According to r²SCAN+D3(BJ), an I_Te center in W2Mo2S7Te (Pm) (sublattice concentration 1/4) has a lattice parameter a of 5.540 Å, a cell length b of 3.215 Å, a length of lattice vector c of 12.74 Å, an average nearest-neighbor distance at the 3-coordinate dopant site of 2.777 Å and a volume change per atom of -0.160 %.
At the DFT-PBEsol level, a film with its surfaces parallel to the (010) planes of RbCo3O6 (film thickness ~13 Å, plane indexed on the ordered lattice) shows a lattice parameter a of 4.838 Å, a cell length b of 6.761 Å, an average nearest-neighbor distance of 1.928 Å and a vertical distance between the top and bottom atoms of 11.08 Å.
At the DFT-r2SCAN level, a Bi_S center (site 4 of 5) in MgZn7S5Te3 (Cm) (sublattice concentration 1/10) shows a lattice parameter a of 27.40 Å, a cell length b of 4.082 Å, a length of lattice vector c of 7.062 Å, an average nearest-neighbor distance at the 4-coordinate dopant site of 2.658 Å and a volume change per atom of 2.830 %.
At the DFT-r2SCAN level, a Nb_Ta center in TaIrCo (P63/mmc) (with 8.33% niobium) shows a lattice parameter a of 4.232 Å, a length of lattice vector c of 5.333 Å, an average nearest-neighbor distance at the 11-coordinate dopant site of 2.670 Å and a volume change per atom of 0.029 %.
According to DFT-r2SCAN, a P_As center in Pd4Cu3As (I4/mmm) (sublattice concentration 1/4) has a lattice parameter a of 4.380 Å, a length of lattice vector c of 11.31 Å, an average nearest-neighbor distance at the 14-coordinate dopant site of 2.738 Å and a volume change per atom of -0.710 %.
At the DFT-r2SCAN level, a Si_Sb center in Ba2MgSbO6 (Fm-3m) (sublattice concentration 1/4) shows a lattice parameter a of 8.134 Å, an average nearest-neighbor distance at the 6-coordinate dopant site of 1.787 Å and a volume change per atom of -2.196 %.
According to r²SCAN+rVV10, Pt2Se3Te (C2/m) has a lattice parameter a of 12.35 Å, a cell length b of 3.820 Å and a length of lattice vector c of 12.35 Å.
At the rVV10 level, CaSb2F12 (C2) shows a lattice parameter a of 5.175 Å, a cell length b of 8.900 Å and a length of lattice vector c of 9.748 Å.